Simulation summary

At the r2SCAN+rVV10 with HSE06 band edges level, the Ba2OTe(001)/Ga2AsP(001) [zincblende (100)] interface shows a valence band offset E_v(Ba2OTe) − E_v(Ga2AsP) of -0.59 eV and a conduction band offset E_c(Ba2OTe) − E_c(Ga2AsP) of 0.06 eV.
At the r2SCAN with HSE06 band edges level, a WSi2/Si(110) stack, with segregated Ga (remark: this method failed its lab check) shows a Schottky barrier to the conduction band of 0.59 eV and a Schottky barrier to the valence band of 0.53 eV.
At the r2SCAN+rVV10 level, a Ti2AlC(0001)/Ta3N5(001) junction (remark: this method failed a lab check: work of separation) shows a W_sep of 4.93 J m-2.
At the r2SCAN with HSE06's opening level, a-SiO2/largely crystalline HfO2 with a dipole layer of mixed oxide, 75% Po plus 25% In (remark: a learned potential made the glass) shows a calculated band gap E_g of the slab of 3.703 eV.